First-principles data

According to a collision-limit estimate on PBE0-D3(BJ), the gas-phase reaction AlMe2Cl(NCMe) → AlMe2Cl + MeCN (NCMe: acetonitrile) (remark: not checked against measurements) has an upper limit of log10 k∞ (k∞ in s⁻¹) at 200 °C of 8.3, an upper limit of log10 k∞ (k∞ in s⁻¹) at 300 °C of 9.9 and an upper limit of log10 k∞ (k∞ in s⁻¹) at 400 °C of 11.0. At the r2SCAN on HSE06 geometries level, Ni replacing Ga (Ni<sub>Ga</sub>) in wurtzite GaN [P6<sub>3</sub>mc] (charge 0, spin 3/2, about C3v symmetry, nucleus: Ni with 4 N at 1.94 to 1.95 Å, part of the defect and with the most spin) (remark: transition-metal guests' couplings missed their lab check; the orbital term is left out, and may be large) shows a dipolar hyperfine parameter T for ⁶¹Ni (A<sub>∥</sub> = A<sub>iso</sub> + 2T) of 0.73 MHz. According to RPBE//rev-vdW-DF2, the surface reaction CNH<sub>2</sub>_ads → NH<sub>2</sub>_ads + C<sub>ads</sub> over Mo(110) (remark: not checked against measurements) has a reaction energy with each species adsorbed separately of -0.63 eV. At the LAK on r2SCAN geometries level, an O atom (bonded to 4 In; 2.82 Å from the defect) at interstitial H (charge +1; as a hydroxyl; nearest metals Zn at 2.4 Å, In at 2.7 Å, In at 2.7 Å, Zn at 2.8 Å and In at 2.9 Å) in amorphous In-Zn oxide (In:Zn = 2:1) (remark: such values missed their lab check; a learned potential made the glass; includes a lasting rearrangement of the glass) shows a C_Q (e²qQ/h) of ¹⁷O of 2.07 MHz. According to ωB97M-V/SMD//B3LYP-D4 with 12 explicit outer waters, the aqueous half-reaction [TiO(H2O)5]²⁺ + H⁺ + e⁻ ⇌ [Ti(OH)(H2O)5]²⁺ (remark: the method's mean absolute error on like measurements is 0.19 V) has a standard electrode potential vs SHE of 0.33 V. According to CCSD(T)//ωB97X-D3(BJ), the gas-phase dissociation pyrrolidine → C4H8N (SMILES [CH]1CCCN1) + H (remark: not checked against measurements) has a dissociation energy at 0 K of 3.84 eV. At the DD-r2SCAN level, the H–Al complex (H<sub>i</sub>–Al<sub>Hf</sub>) in monoclinic HfO<sub>2</sub> (spin magnetic moments of 1 and 0 μB in charge states +1 and 0, respectively) (remark: the same atoms are lower as another defect; such values missed their lab check) shows a vertical emission energy for radiative electron capture at charge state +1 of 4.28 eV. At the r2SCAN with HSE06 band edges level, In on Ti's site in rutile TiO2 [P42/mnm] (with the pure elements as reservoirs) (remark: not checked against measurements) shows a formation energy with the Fermi level at midgap of 5.48 eV and a stable charge state q at midgap E<sub>F</sub> of -1 e. At the PBEsol on r2SCAN geometries level, germanium on a ruthenium site at an antiphase domain boundary lying on (112) in RuAl [Pm-3m] (shift vector 1/2[11-1], laterally offset from the ideal fault structure) (remark: not checked against measurements; may be too low, as whole planes slid) shows a ΔE<sub>seg</sub> (site adjacent to the fault plane, nearest position, negative = segregation favored) of -0.855 eV. At the r2SCAN+SOC level, thiospinel CuRh<sub>2</sub>S<sub>4</sub> (DFT-r2SCAN optimised crystal structure) shows a Sharvin conductance per unit area through the (001) plane of 0.230 ×10¹⁵ S/m², a Sharvin conductance per unit area through the (110) plane of 0.257 ×10¹⁵ S/m² and a Sharvin conductance per unit area through the (111) plane of 0.272 ×10¹⁵ S/m². According to RPBE-D3//r2SCAN+rVV10, MeSH adsorbed on Si0.5Ge0.5(100)-(2×1), with one H on each dimer atom (molecular adsorption, coverage 0.82 nm⁻²) (remark: not checked against measurements; one random arrangement of the alloy) has an adsorption energy, defined as E(adsorbate/surface) − E(surface) − E(free adsorbate) of -0.24 eV. According to r2SCAN+rVV10 on rescaled r2SCAN geometries, a H interstitial (H<sub>i</sub>) in Ni<sub>2</sub>Al<sub>3</sub> [P-3m1] (at 1 bar H<sub>2</sub>, assuming no compound formation) (remark: not checked against measurements) has a log₁₀ solubility of H (H/host atomic ratio) at 100 °C of -8.0, a log₁₀ solubility of H (H/host atomic ratio) at 400 °C of -5.9 and a log₁₀ solubility of H (H/host atomic ratio) at 800 °C of -4.9. According to RPBE//r2SCAN+rVV10, the etch step (*O)2Si(OH)2 + H2O(g) → (*O)Si(OH)3 + *OH (H2O breaking the Si-O back bond; once the site has reacted with 1 H2O) on amorphous SiO<sub>2</sub> surface bearing 4.1 OH per square nanometer (initial coordination shell of the reacting Si: 4 O at 1.61, 1.63, 1.63 and 1.63 Å, scissile bond 1.63 Å, supercell area 1.45 nm²) (remark: r2SCAN+rVV10 missed its lab check on barriers; one patch of a glass that a learned potential made; one site of one small amorphous model; the surface is metastable, as it has a lower form) has an activation barrier relative to the adsorbed reactants of 1.86 eV, a ΔE‡ measured from the separated reactants of 1.50 eV and a back-reaction barrier of 1.55 eV. According to ωB97X-D3(BJ), RuO<sub>4</sub> + HCHO → RuO<sub>2</sub>(HCOO)(OH) (addition, gas phase) has a reaction entropy change ΔS at 298 K and a pressure of 1 bar of -133.8 J/(mol K) and a zero-point vibrational energy contribution to the heat of reaction of 12.4 kJ/mol. At the scalar-relativistic r2SCAN level, a neutral Pd atom interacting with a neutral Tl atom in vacuum (lowest electronic state identified) shows an energy of the HOMO with the atoms 0.9 Å apart of -5.33 eV, an energy of the HOMO with the atoms 1 Å apart of -6.41 eV, an energy of the HOMO with the atoms 1.1 Å apart of -5.91 eV, an energy of the HOMO with the atoms 1.2 Å apart of -5.56 eV, an energy of the HOMO with the atoms 1.3 Å apart of -4.27 eV and an energy of the HOMO with the atoms 1.4 Å apart of -3.61 eV. According to r2SCAN-D4//ωB97X-D3(BJ), SiBrI<sub>2</sub>⁺ formation from gas-phase SiFBrI<sub>2</sub> (e⁻ + SiFBrI<sub>2</sub> → SiBrI<sub>2</sub>⁺ + F + 2e⁻) (remark: not checked against measurements) has a thermochemical threshold E<sub>th</sub>(0 K) of 13.48 eV. According to PBEsol, a (111)-stacked superlattice of perovskite-structured SrTiO<sub>3</sub> and SrSnO<sub>3</sub> (period of 1 + 1 cation planes, relaxed to zero stress, P21/c, pseudocubic frame with a ≤ b ≤ c) (remark: not checked against measurements) has an a-axis lattice constant of 3.960 angstrom, a lattice parameter b of 3.970 angstrom, a unit-cell dimension c of 3.970 angstrom, a volume per f.u. of 62.40 Å³, a mean interoctahedral B–X–B bond angle of 162.8 ° and a maximum angular distortion of the unit cell from 90° of 0.1 °. At the rev-vdW-DF2 level, CuCp adsorbed on Al-terminated θ-CuAl2(001) shows a shortest Cu–Al bond length between adsorbate and surface of 2.40 angstrom, a max. Cu-C bond length (adsorbate) of 2.25 angstrom and a C–C bond length in the adsorbate of 1.43 angstrom. At the HSE06-D3//r2SCAN+rVV10 level, AlCl3 on clean AlN(10-10) (coverage 1.08 per nm², intact) (remark: not checked against measurements; at best metastable, as a reacted form is lower in r2SCAN+rVV10) shows an adsorption energy with respect to 1/2 Al<sub>2</sub>Cl<sub>6</sub>(g) of -3.94 eV. According to HSE06 on r2SCAN geometries, an O atom (bonded to 2 In, 1 Ga and 1 Zn; 3.56 Å from the defect) at an O vacancy (charge 0; the missing O was bonded to 1 In and 2 Ga; nearest metals Ga at 1.3 Å, Ga at 1.6 Å, In at 2.2 Å, In at 3.4 Å and Ga at 3.4 Å) in a-InGaZnO (In:Ga:Zn = 1:4:1) (remark: such values missed their lab check; a learned potential made the glass) has a C_Q (e²qQ/h) of ¹⁷O of -3.31 MHz. At the scalar-relativistic CCSD(T) level, a neutral Ti atom interacting with a neutral V atom in vacuum (lowest-lying state found, measured from the free-atom dissociation limit) (remark: not checked against measurements) shows an interatomic potential at 0.25 Å of 5981.0 eV, an interatomic potential at 0.3 Å of 3876.4 eV, an interatomic potential at 0.35 Å of 2594.6 eV, an interatomic potential at 0.4 Å of 1804.0 eV, an interatomic potential at 0.45 Å of 1302.8 eV and an interatomic potential at 0.5 Å of 970.7 eV. At the r2SCAN+rVV10 level, wurtzite AlN with B on 8.33% of the cation sites, with the dopants filling whole columns along c (stress-free, Al44B4N48 cell, lowest unconstrained path found for polarization reversal in 48 formula units) (remark: not checked against measurements) shows an activation barrier for ferroelectric switching of 86.6 meV per formula unit. According to optB88-vdW//rev-vdW-DF2, the surface reaction SiBrI<sub>3</sub>(a) → SiBrI<sub>2</sub>(a) + I(a) on the Si termination of TiSi(210) (unit cell axes b < c < a) (remark: not checked against measurements; an adsorbate has partly split) has a reaction energy with each species adsorbed separately of -0.74 eV. At the PBE0-D3(BJ) level, gaseous AlMe2(OSiH3) shows a permanent dipole moment of 1.30 D, a HOMO energy, E<sub>HOMO</sub> of -7.67 eV, a calculated HOMO-LUMO separation of 7.08 eV, a zero-point vibrational energy of 263.3 kJ/mol, a standard-state entropy at 298 K of 428 J/(mol K) and a wavenumber of the strongest IR-active mode in the harmonic approximation of 1121 cm⁻¹.